Q: What does ωB97M-V/SMD//B3LYP-D4 give for the aqueous oxidation of the Si-Si bond of Si(OH)3-SiH3 (a cluster model of silicon) by H2O2 (no further explicit waters, etchant at 1 mol/L, multistep oxidation) (remark: this method missed its lab check)?
A: The effective activation Gibbs energy at 25 °C (maximum rise above the lowest preceding minimum, reactants included) is 121.7 kJ/mol, the common logarithm of the transition-state theory (TST) rate per bond per second in 1 molar etchant at 25 °C is -8.5 and the log10 k_Eyring (second order, per bond, k in L mol⁻¹ s⁻¹, dilute limit, 25 °C) is -8.5.

Q: What does r2SCAN-D4/SMD//B3LYP-D4 with no outer waters give for the aqueous conversion of [SiO2F(OH)]²⁻ (tetrahedral, singlet) to [SiF(OH)5]²⁻ (octahedral, singlet) (balanced by liquid water) (remark: not checked against measurements)?
A: The standard free energy change ΔG° at 25 °C is 24.3 kJ/mol.

Q: What does transition-state theory on r2SCAN+rVV10 give for the reaction Si-N + HF → Si-F + H-N of one molecule with one Si-N bond in a-SiCN:H with 21 at.% H (modeled as Si₄₆N₃₂C₂₆H₂₈) (one representative 1.73 Å bond, attacked Si coordinated by 2 N and 2 C, leaving N by 3 Si at 121° and 122° to that bond) (remark: not checked against measurements; the glass is a bond-switching model; the highest of 2 saddles; rough, as the saddle's unstable mode wasn't resolved; the attacked bond doesn't fully break; no tunnelling or back reaction)?
A: The log₁₀ A (pre-exponential factor A in s⁻¹, with zero-point correction, 25 °C) is 11.4, the log₁₀ A (pre-exponential factor A in s⁻¹, with zero-point correction, 400 °C) is 12.1 and the log₁₀ A (pre-exponential factor A in s⁻¹, with zero-point correction, 900 °C) is 12.3.

Task: estimate the ωB97M-V with measured sublimation enthalpies and rev-vdW-DF2's formation energy of the solid result for the reaction Ni(iPr-dad)2(g) + Al(CH3)3(g) → NiAl(s) + 5 CH3CCH(g) + 4 HCN(g) + 17/2 H2(g) (iPr-dad: 1,4-diisopropyl-1,4-diazabutadiene) (remark: this method missed its lab check).
Answer: change in enthalpy on reaction, ΔH, at 298 K 14.93 eV

Task: estimate the ωB97X-D3(BJ) result for a reaction intermediate of ZrF₄ + Al(CH₃)₂Cl → ZrClF₃ + Al(CH₃)₂F (ligand exchange, gas phase) (in the singlet state, with the new bonds and those yet to be cleaved).
Answer: relative entropy at 298 K and 1 bar (vs. separated reactants) -163.3 J/(mol K) and sum of Hirshfeld charges on the atoms of the first reactant -0.07 e

Q: What does PBE0-D3(BJ) give for the gas-phase reaction Ge(NEt2)4 + H2O → Ge(NEt2)3(OH) + HNEt2 (remark: not checked against measurements; the barrier from the reactants' complex may be much higher)?
A: The Δ‡H (one step, 298 K, from separated reactants) is 74.9 kJ/mol and the activation entropy at 298 K and 1 bar for a single step, relative to separated reactants is -181 J/(mol K).

Q: What does HSE06 band edges on the r2SCAN+rVV10 line-up give for an MFM capacitor at V = 0 (film: Pca21 HfO₂ (001), both electrodes: Mo (110)) (6-cation-layer film, bcc-Mo strained to the film lattice, abrupt monodomain model, polarization referenced to the cubic fluorite phase) (remark: this method missed its lab check; the film is so thin that its interfaces distort its middle)?
A: The Φn (P pointing away from the interface) is 2.41 eV, the electron Schottky barrier height with polarization pointing toward the interface is 2.61 eV, the φBp at the interface where P points from the electrode into the film is 3.78 eV and the hole injection barrier at the electrode to which the polarization points is 3.58 eV.

Task: estimate the HSE06 result for oxygen vacancy near the a-HfO₂/a-Al₂O₃ interface (3.0 Å deep in the a-HfO₂ layer measured from interface 2, bonded to 2 Hf) (remark: one site in one model).
Answer: net spin moment, q = 0 0.00 μB and minimum hafnium–hafnium separation across the vacancy in the 0 charge state 3.43 Å

Q: What does LAK ΔSCF on r2SCAN geometries give for an O atom (neighbours Zn at 2.01 Å (which has 4 O), In at 2.16 Å (6 O), In at 2.17 Å (7 O), In at 2.44 Å (6 O)) in amorphous In-Ga-Zn-O (In:Ga:Zn = 4:1:1) (pristine, quenched model 4) (remark: not checked against measurements; a learned potential made the glass)?
A: The ΔEB(O 1s) with respect to the pristine-film O average is -0.43 eV.

Task: estimate the r²SCAN result for vacancy-assisted W migration in cubic cobalt disilicide (CoSi₂) (#225) (substitutional on the Co site, paired with V_Co) (remark: this method missed its lab check; an upper bound; a lower path may be missing).
Answer: activation energy of diffusion at a fixed vacancy concentration 1.55 eV

Q: What does LDA + Kubo-Greenwood on PBEsol geometries give for randomly placed interstitial C atoms in Cu (Fm-3m) (2.9 per 100 lattice sites, atoms at rest, averaged over directions) (remark: not checked against measurements)?
A: The ρ_res is 21.5 micro-ohm cm and the concentration-normalised residual resistivity of the defects is 7.5 μΩ cm per % of sites.

Task: estimate the HISS result for B_Si in α-quartz silicon dioxide (net magnetization 2 μB (q = +1), 1 μB (q = 0), metastable geometry for q = +1) (remark: the same atoms are lower as another defect).
Answer: mass-weighted displacement ΔQ between charge states +1 and 0 4.05 amu^½ Å and maximum displacement of any atom between the q = +1 and q = 0 geometries 0.57 Å

Q: What does r2SCAN+rVV10 give for a shorted capacitor of polar (Pca21) Hf0.5Zr0.5O2 (111) between Ru(0001) electrodes (6 cation planes thick, ordered alloy, hcp Ru strained to fit the film, abrupt single-domain model, polarization counted from cubic fluorite, with W in place of all the outermost cations and 1 O added for each outermost cation at its top interface, polarized away from the top interface) (remark: not checked against measurements; the film became distorted at an interface)?
A: The electric field in the film perpendicular to the interfaces (positive in the polarisation direction) is 1.6 MV/cm.

Q: What does r2SCAN+rVV10 give for HCl adsorbed on a bare TaC(100) slab (not dissociated, surface concentration 0.78E14 cm-2) (remark: this method missed its lab check; at best metastable, as a reacted form is lower in r2SCAN+rVV10)?
A: The adsorption energy E_ads (negative = exothermic) is -0.37 eV.

Task: estimate the HSE06 result for an interstitial H atom near the interface of Al₂O₃ with GaN(0001) (3.7 Å from interface 1 into the amorphous Al₂O₃ layer, Ga-polar GaN(0001) in contact with a-Al₂O₃, +1 charge state bonded to 1 O, -1 charge state bonded to 1 Al) (remark: one site in one model; its depth differs with its charge; this method missed its lab check).
Answer: effective correlation energy U_eff at charge state 0 -3.57 eV

Q: What does PBEsol on r2SCAN+rVV10 geometries give for (Al, H) co-doped rutile TiO₂ (1 Ti-site Al and 1 interstitial H in 8 f.u.) (most stable ordering in the search, (001) layer under +2% equibiaxial strain, P1 phase, a ≤ b along the ideal rutile axes) (remark: not checked against measurements)?
A: The average a-axis dynamical effective charge of oxygen is -2.65 e, the mean Born effective charge Z*bb of O is -2.71 e, the mean Z*cc(O) is -3.30 e, the average a-axis dynamical effective charge of hydrogen is 0.70 e, the mean Born effective charge Z*bb of H is 0.58 e and the mean Z*cc(H) is 0.47 e.

Q: What does r2SCAN+rVV10 give for tetragonal (P42/nmc) Hf0.5Zr0.5O2 with Cr on 6.25% of the cation sites and compensating vacancies on 1.56% of the O sites (stress-free, one quasi-random Hf15Zr15Cr2O63 cell) (remark: not checked against measurements; the tetragonal cell is distorted, and is tetragonal only on average)?
A: The arithmetic mean of the Voigt and Reuss bulk moduli is 176 GPa and the Hill average of the shear modulus, μH is 54 GPa.

Task: estimate the r²SCAN result for the O_i–O_i defect pair in hexagonal ruthenium metal (Ru) (#194) (supercell with 96 lattice sites).
Answer: O–O separation in the most stable configuration found 3.10 Å

Task: estimate the rev-vdW-DF2 result for atomic Br adsorbed on Si-terminated TaSi2(10-12).
Answer: ΔE_ZPE,ads 0.02 eV, sum of net atomic Bader charges over the adsorbate -0.57 e, ΔΦ (after minus before adsorption) at one adsorbate per 1.53 nm² -0.11 eV and highest harmonic vibrational frequency of the adsorbate 163 cm-1

Task: estimate the r²SCAN result for an H atom (neighbours Zn at 1.67 Å (which has 3 O), Zn at 1.74 Å (3 O); nearest O at 2.90 and 2.92 Å) at an O vacancy holding one H (charge -1; as H on metal; the missing O was bonded to 1 Ga and 2 Zn; nearest metals Zn at 1.8 Å, Zn at 2.1 Å, Zn at 2.7 Å, Zn at 2.7 Å and Ga at 2.9 Å) in amorphous Ga-Zn oxide (Ga:Zn = 1:5) (remark: such values missed their lab check, which had only other elements; a learned potential made the glass; metals trap two of the electrons, and in HSE06 such forms are almost never as stable as charge +1).
Answer: quadrupolar coupling C_Q(²H) 0.050 MHz and EFG asymmetry parameter η 0.56

Task: estimate the harmonic transition-state theory on optB88-vdW//rev-vdW-DF2 result for AlH₃Cl* → AlH₂Cl* + H* on Ir(111) (remark: the same calculation in rev-vdW-DF2 missed its lab check on barriers; a bond is so stretched that an adsorbate may be little more than its pieces; no saddle was found on the path).
Answer: log10 of the forward rate coefficient in s⁻¹ at 200 °C 11.8, log10 of the forward rate coefficient in s⁻¹ at 300 °C 12.1, log10 of the forward rate coefficient in s⁻¹ at 400 °C 12.3 and base-10 logarithm of the per-site reverse rate constant in s⁻¹ at 300 °C and unit coverages 11.9

Q: What does r2SCAN+rVV10 give for a free-standing (101) film of 8 cation layers cut from polar orthorhombic (Pca21) Hf0.5Zr0.5O2 (polar axis c, Hf and Zr in alternate planes, with 3 × (O replaced by 2 F) on each face per 37 Å² cell) (remark: not checked against measurements)?
A: The ECN of cation layer 7 from the P+ surface is 6.3 and the ECN of cation layer 8 from the P+ surface is 6.2.

Task: estimate the HSE06-D3(BJ)//r2SCAN+rVV10 result for MoF6 adsorbed on a full inhibitor layer of ethanol (bound by EtOH + OH* → C2H5O* + H2O; 5.4 per nm²), less one molecule per cell, on amorphous Al2O3 with 7.2 OH per nm² (1.11 nm² cell) (remark: not checked against measurements; one patch of a glass that a learned potential made; the slab has a lower form).
Answer: molecular adsorption energy (negative if bound) -0.60 eV

Task: estimate the HSE06-D3(BJ)//r2SCAN+rVV10 result for the etch step (*Ge)(*GeH)(*Si)SiH + H2O2(g) → (*Ge)(*GeH)SiH(OH) + *Si(OH) (H2O2 breaking the Si-Si back bond) on Si0.5Ge0.5(100)-(2×1), with one H on each dimer atom (at the Si that starts bonded to H at 1.49, Si at 2.36, Ge at 2.40 and Ge at 2.45 Å, whose 2.36 Å bond breaks, 1.22 nm² cell) (remark: not checked against measurements; one random arrangement of the alloy).
Answer: reaction energy ΔEr (product relative to isolated reactants) -4.10 eV

Q: What does LAK on r2SCAN geometries give for an H atom (of a hydroxyl; nearest O at 0.968 and 2.88 Å; its O has Zn at 2.03 Å (which has 4 O), Zn at 2.05 Å (4 O), In at 2.47 Å (6 O)) at interstitial H (charge +1; as a hydroxyl; nearest metals Zn at 2.5 Å, Zn at 2.5 Å, In at 2.8 Å, Zn at 3.4 Å and In at 3.5 Å) in InGaZnO₄ in a low-density amorphous state at 5.53 g/cm³ (remark: such values missed their lab check, which had only other elements; a learned potential made the glass)?
A: The quadrupolar coupling C_Q(²H) is 0.303 MHz and the EFG asymmetry parameter η is 0.02.

Task: estimate the r²SCAN result for Va_N in wurtzite gallium(III) nitride (total spin moment of 1 μB in the +2 charge state and 0 μB in the +1 charge state) (remark: one charge is never the lowest (negative U); one charge would lose its carrier to a band; such energies were too low in their lab check).
Answer: vertical emission energy for radiative electron capture at charge state +2 1.65 eV and vertical excitation energy from the VBM to the defect level, initial charge state +2 0.71 eV

Task: estimate the r²SCAN result for a Zn atom (bonded to 3 O; to 4 O without the defect; 2.37 Å from the defect) at an O vacancy holding one H (charge +1; as H on metal; the missing O was bonded to 1 In, 1 Ga and 1 Zn; nearest metals Ga at 1.8 Å, In at 2.1 Å, Zn at 2.4 Å, In at 3.2 Å and Zn at 3.3 Å) in amorphous In-Ga-Zn-O (In:Ga:Zn = 4:2:3) (remark: not checked against measurements; a learned potential made the glass; without the cell's charged background, about 0.2 eV higher per unit of positive charge; with the core hole its sign may differ).
Answer: initial-state Zn 1s core-level binding energy shift relative to the Zn average in the defect-free film 0.55 eV and defect-induced initial-state shift in the Zn 1s binding energy of the same atom 0.94 eV

Task: estimate the HSE06-D3(BJ)//r2SCAN+rVV10 result for the reaction N-H* + HfCp(NMe2)3 → N-Hf(C5H5)(NMe2)2* + HNMe2 (HfCp(NMe2)3 = (cyclopentadienyl)tris(dimethylamido)hafnium) on amorphous Si3N4 with 4.3 F and 4.3 NH per nm² (1.16 nm² cell) (remark: r2SCAN+rVV10 missed its lab check on barriers; crowded by its periodic images; its edge-sharing tetrahedra may be unusually reactive; one patch of a glass that a learned potential made; other bonds change too; the adsorbed molecule has a nearly broken bond; the slab has a lower form).
Answer: activation barrier from the adsorbed state 0.64 eV

Task: estimate the r²SCAN result for a Ga atom (bonded to 4 O; 3.41 Å from the defect) at an O vacancy holding one H (charge -1; as H on metal; the missing O was bonded to 2 In and 2 Ga; nearest metals Ga at 1.9 Å, Ga at 2.4 Å, In at 2.5 Å, In at 2.6 Å and In at 2.7 Å) in amorphous indium-gallium oxide (1:2 In:Ga) (remark: such values missed their lab check; a learned potential made the glass; metals trap two of the electrons, and in HSE06 such forms are almost never as stable as charge +1).
Answer: ⁷¹Ga quadrupole coupling constant (C_Q) -11.4 MHz and EFG asymmetry parameter η 0.47

Task: estimate the HSE06 on r2SCAN+rVV10 geometries result for vacancy-compensated Mg-doped Hf₀.₅Zr₀.₅O₂ in the antipolar Pbca structure, 6.25% Mg on cation sites, 3.12% V_O on O sites (stress-free, Hf₁₅Zr₁₅Mg₂O₆₂ SQS supercell, one configuration) (remark: not checked against measurements).
Answer: offset of the highest occupied level from that of the polar Pca2_1 phase, aligned at the anions -0.06 eV and ΔEC relative to the polar Pca21 phase (aligned at the anions) -0.06 eV

Q: What does rev-vdW-DF2 give for SiH₃F* → SiH₃* + F* on Mo(111) (remark: this method missed its lab check; it probably has a faster way to split; DFT didn't follow the whole path)?
A: The Ea from the adsorbed reactant is 0.13 eV and the Ea,app (from the gas-phase reactant) is -1.35 eV.

Q: What does HSE06 give for a vacancy of Se in free-standing monolayer 2H-MoSe2 (remark: such values missed their lab check)?
A: The trap level Et − Ev (+1/0) is -0.25 eV, the trap depth Ec − Et (+1/0) is 2.23 eV, the (+1/0) charge transition level relative to the vacuum level is -5.98 eV, the trap level Et − Ev (0/-1) is 1.44 eV, the trap depth Ec − Et (0/-1) is 0.54 eV and the (0/-1) charge transition level relative to the vacuum level is -4.28 eV.